Simulation summary

C on O's site near the interface of amorphous Al2O3 on bixbyite In2O3(001), 2.5 Å into the bixbyite In2O3 from interface 1 by HSE06 hybrid DFT (remark: one site in one model; shallow levels aren't counted; the defect moves or rebonds away from this site; includes a wider rearrangement of the stack) -> most stable charge state for EF at the bixbyite In2O3 VBM 6 e, energetically favoured charge state with the Fermi level at the CB edge of bixbyite-phase In2O3 2 e